Simulation summary

At the ωB97M-V/SMD//B3LYP-D4 level, the aqueous cleavage of the Si-O bond of Si(OSiH3)F2-OSiH3 (a cluster model of SiO2) by H3PO4 (4 further explicit waters, etchant at 1 mol/L, associative path) (remark: this method missed its lab check; the change with temperature is unreliable) shows a Gibbs energy barrier at 80 °C (largest rise from the reactants or any minimum reached first) of 67.2 kJ/mol, a log10 of the Eyring rate per bond in s⁻¹ (80 °C, 1 mol/L of etchant) of 2.9, a Gibbs energy barrier at 160 °C (largest rise from the reactants or any minimum reached first) of 83.9 kJ/mol and a log10 of the Eyring rate per bond in s⁻¹ (160 °C, 1 mol/L of etchant) of 2.8.
According to ωB97M-V/SMD//B3LYP-D4, the aqueous cleavage of the In-O bond of InCl2(H2O)-OIn(OH)2(H2O) (a cluster model of In2O3) by OH⁻ (3 further explicit waters, etchant at 1 mol/L, hydrolysis) (remark: this method missed its lab check; the change with temperature is unreliable; the metal has fewer neighbors than in many solids, so may react far more easily than its film; the metal may hold too few waters; ωB97M-V's barriers on metals are below measured ones; forms with a further bridge, which can be much lower, were left out) has a Gibbs energy barrier at 80 °C (largest rise from the reactants or any minimum reached first) of 28.9 kJ/mol and a log10 of the Eyring rate per bond in s⁻¹ (80 °C, 1 mol/L of etchant) of 8.6.
According to ωB97M-V/SMD//B3LYP-D4, hydrolysis of the Si–O bond in the SiGe cluster model SiH<sub>2</sub>(GeH<sub>3</sub>)-OH by H2O in aqueous solution (associative pathway in pure water, 3 extra explicit H2O) (remark: this method missed its lab check; the change with temperature is unreliable) has a Gibbs energy barrier at 80 °C (largest rise from the reactants or any minimum reached first) of 102.7 kJ/mol, a log10 of the Eyring rate per bond in s⁻¹ (80 °C, in pure water) of -2.3, a Gibbs energy barrier at 160 °C (largest rise from the reactants or any minimum reached first) of 116.1 kJ/mol and a log10 of the Eyring rate per bond in s⁻¹ (160 °C, in pure water) of -1.0.
According to ωB97M-V/SMD//B3LYP-D4, Si-C bond oxidation of the low-k SiCOH model cluster Si(OSiH<sub>3</sub>)(OH)<sub>2</sub>-CH<sub>3</sub> by aqueous H<sub>2</sub>O<sub>2</sub>/F⁻ (multi-step oxidation pathway, 3 extra explicit waters, 1 mol L⁻¹ pre-associated etchant) (remark: this method missed its lab check; the change with temperature is unreliable) has a Gibbs energy barrier at 80 °C (largest rise from the reactants or any minimum reached first) of 169.0 kJ/mol and a log10 of the Eyring rate per bond in s⁻¹ (80 °C, 1 mol/L of preassociated etchant) of -12.1.
According to ωB97M-V/SMD//B3LYP-D4, the aqueous cleavage of the Ti-N bond of Ti(OOH)(OH)2-NHTi(OH)3 (a cluster model of titanium nitride in peroxide) by acid hydrolysis with H3O⁺ (explicit solvation by 3 extra waters, 1 molar etchant, hydrolytic mechanism) (remark: this method missed its lab check; the change with temperature is unreliable; the metal has fewer neighbors than in many solids, so may react far more easily than its film; the metal may hold too few waters; ωB97M-V's barriers on metals are below measured ones; forms with a further bridge, which can be much lower, were left out) has a Gibbs energy barrier at 80 °C (largest rise from the reactants or any minimum reached first) of 23.6 kJ/mol, a log10 of the Eyring rate per bond in s⁻¹ (80 °C, 1 mol/L of etchant) of 9.4, a Gibbs energy barrier at 160 °C (largest rise from the reactants or any minimum reached first) of 23.7 kJ/mol and a log10 of the Eyring rate per bond in s⁻¹ (160 °C, 1 mol/L of etchant) of 10.1.
At the ωB97M-V/SMD//B3LYP-D4 level, the cleavage of the Ge–O bond by HF in water for the Ge(OH)<sub>3</sub>-OSiH<sub>3</sub> cluster model of oxidized SiGe (1 extra explicit H2O, 1 M etchant, associative mechanism) (remark: this method missed its lab check; the change with temperature is unreliable) shows a Gibbs energy barrier at 80 °C (largest rise from the reactants or any minimum reached first) of 54.3 kJ/mol and a log10 of the Eyring rate per bond in s⁻¹ (80 °C, 1 mol/L of etchant) of 4.8.
At the ωB97M-V/SMD//B3LYP-D4 level, the reaction of HF with SiF<sub>3</sub>–OSiH<sub>3</sub> (model compound for SiO<sub>2</sub>) that cleaves the Si–O linkage in aqueous solution (no added explicit water, 1 mol L⁻¹ etchant, associative reaction path) (remark: this method missed its lab check; the change with temperature is unreliable) shows a Gibbs energy barrier at 80 °C (largest rise from the reactants or any minimum reached first) of 108.6 kJ/mol and a log10 of the Eyring rate per bond in s⁻¹ (80 °C, 1 mol/L of etchant) of -3.2.
According to ωB97M-V/SMD//B3LYP-D4, the aqueous cleavage of the Sn-O bond of Sn(CH3)2(OH)-OSn(OH)2CH3 (a cluster model of a tin-oxo resist) by acid hydrolysis with H3O⁺ (3 further explicit waters, etchant at 1 mol/L, hydrolysis) (remark: this method missed its lab check; the change with temperature is unreliable; rough, as its top isn't a saddle; the metal has fewer neighbors than in many solids, so may react far more easily than its film; the metal may hold too few waters; ωB97M-V's barriers on metals are below measured ones; forms with a further bridge, which can be much lower, were left out) has a Gibbs energy barrier at 80 °C (largest rise from the reactants or any minimum reached first) of 31.2 kJ/mol, a log10 of the Eyring rate per bond in s⁻¹ (80 °C, 1 mol/L of etchant) of 8.3, a Gibbs energy barrier at 160 °C (largest rise from the reactants or any minimum reached first) of 30.7 kJ/mol and a log10 of the Eyring rate per bond in s⁻¹ (160 °C, 1 mol/L of etchant) of 9.3.
At the ωB97M-V/SMD//B3LYP-D4 level, the aqueous cleavage of the Al-As bond of Al(OH)2(H2O)-AsH2 (a cluster model of AlAs) by H3PO4 (3 further explicit waters, etchant at 1 mol/L, a path on which the metal first binds the new group) (remark: this method missed its lab check; the change with temperature is unreliable; the metal has fewer neighbors than in many solids, so may react far more easily than its film; the metal may hold too few waters; ωB97M-V's barriers on metals are below measured ones) shows a Gibbs energy barrier at 80 °C (largest rise from the reactants or any minimum reached first) of 57.6 kJ/mol, a log10 of the Eyring rate per bond in s⁻¹ (80 °C, 1 mol/L of etchant) of 4.3, a Gibbs energy barrier at 160 °C (largest rise from the reactants or any minimum reached first) of 60.0 kJ/mol and a log10 of the Eyring rate per bond in s⁻¹ (160 °C, 1 mol/L of etchant) of 5.7.
At the ωB97M-V/SMD//B3LYP-D4 level, the aqueous oxidation of the Si-H bond of Si(SiH3)3-H (a cluster model of silicon) by H2O2 (2 further explicit waters, etchant at 1 mol/L, multistep oxidation) (remark: this method missed its lab check; the change with temperature is unreliable) shows a Gibbs energy barrier at 80 °C (largest rise from the reactants or any minimum reached first) of 150.6 kJ/mol and a log10 of the Eyring rate per bond in s⁻¹ (80 °C, 1 mol/L of etchant) of -9.4.
According to ωB97M-V/SMD//B3LYP-D4, the aqueous cleavage of the Ge-H bond of GeH2(GeH3)-H (a cluster model of germanium) by F⁻ with NH4⁺ (extra explicit H2O: 3, etchant: 1 mol/L, preassociated, pathway: direct, no adduct) (remark: this method missed its lab check; the change with temperature is unreliable; ωB97M-V's barriers for Ge and SiGe are far above those from measured etch rates) has a Gibbs energy barrier at 80 °C (largest rise from the reactants or any minimum reached first) of 155.1 kJ/mol and a log10 of the Eyring rate per bond in s⁻¹ (80 °C, 1 mol/L of preassociated etchant) of -10.1.
According to ωB97M-V/SMD//B3LYP-D4, the aqueous TaO(OH)<sub>2</sub>-OTaO(OH)<sub>2</sub> + HF<sub>2</sub>⁻ reaction (Ta–O cleavage, Ta<sub>2</sub>O<sub>5</sub> cluster model) (6 additional explicit H₂O, etchant at 1 mol L⁻¹, path starting with binding of the new group at the metal center) (remark: this method missed its lab check; the change with temperature is unreliable; rough, as its top isn't a saddle; the metal has fewer neighbors than in many solids, so may react far more easily than its film; the metal may hold too few waters; ωB97M-V's barriers on metals are below measured ones; forms with a further bridge, which can be much lower, were left out) has a Gibbs energy barrier at 80 °C (largest rise from the reactants or any minimum reached first) of 68.8 kJ/mol and a log10 of the Eyring rate per bond in s⁻¹ (80 °C, 1 mol/L of etchant) of 2.7.
At the ωB97M-V/SMD//B3LYP-D4 level, Ge-H bond oxidation by H<sub>2</sub>O<sub>2</sub> with NH<sub>3</sub> in aqueous solution, GeH<sub>2</sub>(SiH<sub>3</sub>)-H cluster model of SiGe (1 mol dm⁻³ preassociated etchant, 3 further water molecules treated explicitly, oxidation in one elementary step) (remark: this method missed its lab check; the change with temperature is unreliable; B3LYP-D4 and ωB97M-V disagree, so the saddle may be misplaced; probably too high, as this functional overestimates saddles with a long O-O bond; ωB97M-V's barriers for Ge and SiGe are far above those from measured etch rates) shows a Gibbs energy barrier at 80 °C (largest rise from the reactants or any minimum reached first) of 169.0 kJ/mol and a log10 of the Eyring rate per bond in s⁻¹ (80 °C, 1 mol/L of preassociated etchant) of -12.1.
According to ωB97M-V/SMD//B3LYP-D4, the aqueous oxidation of the Si-Sb bond of SiH2(OH)-SbH2 (a cluster model of antimony-doped silicon) by peracetic acid with HF (3 further explicit waters, etchant at 1 mol/L, its parts already together, one-step oxidation) (remark: this method missed its lab check; the change with temperature is unreliable) has a Gibbs energy barrier at 80 °C (largest rise from the reactants or any minimum reached first) of 87.5 kJ/mol and a log10 of the Eyring rate per bond in s⁻¹ (80 °C, 1 mol/L of preassociated etchant) of -0.1.